Calculated properties

| Compound | Symmetry | Functional | Result |
|---|---|---|---|
| monoclinic LiZrO(PO4) | C2/c | DFT-r2SCAN | magnitude of CQ(Zr) 72.4 MHz; highest Zr NQR frequency 21.4 MHz; main component Vzz of the EFG tensor at P 0.69 ×10²¹ V/m²; EFG asymmetry (P) 0.54 |
| rhombohedral BaNiRh2 | R-3m | DFT-r2SCAN | magnitude of CQ(Ni) 9.51 MHz; highest Ni NQR frequency 4.76 MHz; main component Vzz of the EFG tensor at Rh 1.37 ×10²¹ V/m²; EFG asymmetry (Rh) 0.00 |
| tetragonal YCuGa2Al | I-4m2 | DFT-r2SCAN | magnitude of CQ(Al) 3.84 MHz; highest Al NQR frequency 1.15 MHz |
| VBr2 | R-3m | r²SCAN+U+rVV10 | magnitude of CQ(Br) 20.9 MHz; highest Br NQR frequency 10.6 MHz |
| monoclinic Sr2HoMoO6 | P2_1/c | r²SCAN+U | magnitude of CQ(Mo) 5.24 MHz; highest Mo NQR frequency 1.55 MHz |
| rhombohedral LaTa2Co9 | R-3m | DFT-r2SCAN | magnitude of CQ(Ta) 1002 MHz; highest Ta NQR frequency 215 MHz |
| orthorhombic SrLaCuSe3 | Pnma | r²SCAN+rVV10 | magnitude of CQ(La) 31.7 MHz; highest La NQR frequency 6.75 MHz; main component Vzz of the EFG tensor at Cu 0.88 ×10²¹ V/m²; EFG asymmetry (Cu) 0.50; magnitude of CQ(Cu) 4.68 MHz; highest Cu NQR frequency 2.43 MHz |
| CaMg6MnO8 | P4/mmm | r²SCAN+U | magnitude of CQ(Mn) 27.7 MHz; highest Mn NQR frequency 8.31 MHz |
| tetragonal La2MgPt3Ga4 | P-4m2 | DFT-r2SCAN | magnitude of CQ(Mg) 0.678 MHz; highest Mg NQR frequency 0.203 MHz |
| trigonal Cs3Cd2PaO6 | P-3m1 | DFT-r2SCAN | magnitude of CQ(O) 3.51 MHz; highest O NQR frequency 1.04 MHz |
| tetragonal Ba2Ag4Sn3Ge | P-4m2 | DFT-r2SCAN | magnitude of CQ(Ge) 48.2 MHz; highest Ge NQR frequency 8.03 MHz |
| La6GeAs2Se3 | C2/m | r²SCAN+rVV10 | magnitude of CQ(As) 9.99 MHz; highest As NQR frequency 5.09 MHz |
| tetragonal CaMgGa3 | I-4m2 | DFT-r2SCAN | magnitude of CQ(Mg) 6.15 MHz; highest Mg NQR frequency 1.84 MHz |
| Ni3Zn2Ge | Cmmm | DFT-r2SCAN | magnitude of CQ(Ge) 18.4 MHz; highest Ge NQR frequency 3.01 MHz |
| orthorhombic TaNbV2Ni2 | Amm2 | DFT-r2SCAN | magnitude of CQ(Nb) 6.17 MHz; highest Nb NQR frequency 0.978 MHz |
| hexagonal V4InGeN2 | P-6m2 | DFT-r2SCAN | magnitude of CQ(Ge) 93.3 MHz; highest Ge NQR frequency 15.6 MHz; main component Vzz of the EFG tensor at N -0.12 ×10²¹ V/m²; EFG asymmetry (N) 0.00; magnitude of CQ(N) 0.059 MHz; highest N NQR frequency 0.044 MHz |
| orthorhombic CuGa2Al6 | Immm | DFT-r2SCAN | magnitude of CQ(Ga) 0.991 MHz; highest Ga NQR frequency 0.570 MHz |
| hexagonal MgHf2C | P6_3/mmc | DFT-r2SCAN | magnitude of CQ(Hf) 1159 MHz; highest Hf NQR frequency 248 MHz; main component Vzz of the EFG tensor at C 0.26 ×10²¹ V/m²; EFG asymmetry (C) 0.00 |
| CsGaAl2Cl8 | R-3 | r²SCAN+rVV10 | magnitude of CQ(Ga) 0.197 MHz; highest Ga NQR frequency 0.099 MHz; main component Vzz of the EFG tensor at Al -0.089 ×10²¹ V/m²; EFG asymmetry (Al) 0.00; magnitude of CQ(Al) 0.317 MHz; highest Al NQR frequency 0.095 MHz |
| hexagonal GdScZn4 | P6/mmm | DFT-r2SCAN | magnitude of CQ(Sc) 6.67 MHz; highest Sc NQR frequency 1.43 MHz; main component Vzz of the EFG tensor at Zn 6.27 ×10²¹ V/m²; EFG asymmetry (Zn) 0.00; magnitude of CQ(Zn) 18.5 MHz; highest Zn NQR frequency 5.55 MHz |
| tetragonal La2Au4Zn3Ga | P-4m2 | DFT-r2SCAN | magnitude of CQ(Ga) 8.02 MHz; highest Ga NQR frequency 4.01 MHz |
| Na2LiGaP2 | Cmce | DFT-r2SCAN | magnitude of CQ(Ga) 1.35 MHz; highest Ga NQR frequency 0.679 MHz |
| cubic Ba4MnSb3O12 | Im-3m | r²SCAN+U | magnitude of CQ(Sb) 247 MHz; highest Sb NQR frequency 74.2 MHz |
| Sc2NiRh3 | R-3m | DFT-r2SCAN | magnitude of CQ(Ni) 3.60 MHz; highest Ni NQR frequency 1.80 MHz; main component Vzz of the EFG tensor at Rh -6.46 ×10²¹ V/m²; EFG asymmetry (Rh) 0.61 |
| tetragonal SrNi2P2 | I4/mmm | DFT-r2SCAN | magnitude of CQ(Ni) 5.74 MHz; highest Ni NQR frequency 2.87 MHz; main component Vzz of the EFG tensor at P 1.81 ×10²¹ V/m²; EFG asymmetry (P) 0.00 |
| orthorhombic K2Li4SbAs | Pmm2 | DFT-r2SCAN | magnitude of CQ(As) 36.5 MHz; highest As NQR frequency 18.2 MHz |
| InSbTe3 | R3m | r²SCAN+rVV10 | magnitude of CQ(Sb) 4.84 MHz; highest Sb NQR frequency 1.45 MHz |
| MgZnRhO4 | Imma | DFT-r2SCAN | magnitude of CQ(Zn) 8.65 MHz; highest Zn NQR frequency 2.40 MHz; main component Vzz of the EFG tensor at Rh -16.3 ×10²¹ V/m²; EFG asymmetry (Rh) 0.89 |
| triclinic C16H18Cl2N2O10Pd | P-1 | r²SCAN+rVV10 | magnitude of CQ(Cl) 33.4 MHz; highest Cl NQR frequency 17.1 MHz |
| rhombohedral Sc4MgHf2 | R-3m | DFT-r2SCAN | magnitude of CQ(Hf) 1355 MHz; highest Hf NQR frequency 290 MHz |
| orthorhombic Cs4Ru2OCl10 | Pbca | r²SCAN+rVV10 | magnitude of CQ(O) 0.509 MHz; highest O NQR frequency 0.151 MHz |
| Hf2ZrNb | P4/mmm | DFT-r2SCAN | magnitude of CQ(Zr) 18.6 MHz; highest Zr NQR frequency 5.59 MHz; main component Vzz of the EFG tensor at Nb 6.86 ×10²¹ V/m²; EFG asymmetry (Nb) 0.00; magnitude of CQ(Nb) 53.1 MHz; highest Nb NQR frequency 8.84 MHz |